DFT results

reaction Ru(cymene)(chd)* + O* → Ru(cyclo[C(C(CH3)2)CHCHC(CH3)CHCH])(chd)* + OH* on Ru(10-11), chd: 1,3-cyclohexadiene, cymene: p-cymene by optB88-vdW//rev-vdW-DF2 (remark: the same calculation in rev-vdW-DF2 missed its lab check) -> activation energy relative to the separately adsorbed reactants 1.44 eV
reaction MoCp2Cl2* + Al(CH3)2* → MoCp2Cl* + Al(CH3)2Cl* on Mo(110) by optB88-vdW//rev-vdW-DF2 (remark: the same calculation in rev-vdW-DF2 missed its lab check; only an estimate, as no saddle converged) -> activation energy relative to the separately adsorbed reactants 1.09 eV
the reaction Rh(C2H4)2(acac)* + H* → Rh(C2H4)2* + Hacac* on Rh(111), Hacac: acetylacetone (enol), acac: acetylacetonate by rev-vdW-DF2 (remark: this method missed its lab check; only an estimate, as no saddle converged) -> activation energy relative to the separately adsorbed reactants 0.93 eV
the reaction Al(C2H5)* + H* → Al* + C2H6* on Al-terminated Al3Ti(110) by r2SCAN+rVV10//rev-vdW-DF2 (remark: the same calculation in rev-vdW-DF2 missed its lab check) -> activation energy relative to the separately adsorbed reactants 1.77 eV
reaction Ir(MeCp)(chd)* + O* → Ir(cyclo[C(CH2)CHCHCHCH])(chd)* + OH* on Ir(111) precovered with 7.4 O per nm², 1.61 nm² cell, chd: 1,3-cyclohexadiene by r2SCAN+rVV10//rev-vdW-DF2 (remark: the same calculation in rev-vdW-DF2 missed its lab check on clean surfaces' barriers; an adsorbed state may be short-lived) -> activation energy relative to the separately adsorbed reactants 1.29 eV
reaction MoCp(NH)* + H* → Mo(NH)* + CpH* on Mo/N-terminated β-Mo2N(001) by rev-vdW-DF2 (remark: this method missed its lab check; the saddle is only one stage's, and another may be higher; the barrier may be too low, as DFT didn't follow the whole path; DFT didn't follow the whole path; the saddle is mainly another motion than the bond's breaking) -> activation energy relative to the separately adsorbed reactants 2.44 eV